{"compound": "methylated amorphous SiO2 with 2.8 Si-CH3/nm² and 1.4 OH/nm² (model of SiOCH)", "system": "reaction O-H* + Ru(EtCp)(dmpd) → O-Ru(EtCp)* + Hdmpd (Ru(EtCp)(dmpd) = (2,4-dimethylpentadienyl)(ethylcyclopentadienyl)ruthenium) at a full inhibitor layer of butylphosphonic acid (bound by BuPO3H2 + OH* → PC4H10O3* + H2O; 0.7 per nm²), supercell area of 1.45 nm²", "method": "r2SCAN+rVV10", "remark": "not checked against measurements; one patch of a glass that a learned potential made; the slab may have a lower form; the top may be a constrained point on the way into the layer", "ΔE_TS (vs. separated reactants) [eV]": 1.34, "ΔE_TS = E_TS(with inhibitor) − E_TS(without inhibitor), best site on each surface [eV]": 0.91}